Simulation summary

With Boltzmann equation in r2SCAN, with Cd's mass set to 65.4, we obtain for CdZn3S4 in I-42m (temperature: 300, mass of: Cd, mass: 65.4) a κ_l,avg (300 K, BTE, r2SCAN, mass of one element modified) of 20.75 W/m-K, a maximum directional κ_L at room temperature from the r2SCAN phonon Boltzmann transport equation with one element's mass modified of 20.93 W/m-K, a lattice thermal conductivity along the least conductive direction at room temperature (BTE, r2SCAN, one element's atomic mass modified) of 20.39 W/m-K, a lattice thermal conductivity anisotropy κ_max/κ_min at room temperature with one element's mass changed (BTE, r2SCAN) of 1.03, a mean phonon thermal conductivity of the isotopically pure crystal at room temperature from the Boltzmann transport equation in r2SCAN, with the mass of one element altered of 21.90 W/m-K and a mean phonon Γ/ω at room temperature (r2SCAN BTE, atomic mass of one species altered) of 1.77 %.